Crystal, Space group, Method, Result
Sc5Rh2, Ibam, r²SCAN, formation energy -0.6 eV per atom
La3FeSi3, C2/m, r²SCAN, states at the Fermi level per eV per atom of its element (La 5d) 0.53; states at the Fermi level per eV per atom of its element (La 4f) 0.058; states at the Fermi level per eV per atom of its element (Fe 3d) 0.95; states at the Fermi level per eV per atom of its element (Si 3p) 0.14
hexagonal La5Sn3Cl, P6_3/mcm, r²SCAN, net magnetic moment 0.2 μB per atom
rhombohedral TlInAl2Cl8, R-3, r2SCAN shifted to the HSE06 gap+SOC, refractive index at 589 nm (across c) 1.84; refractive index at 589 nm (along c) 1.85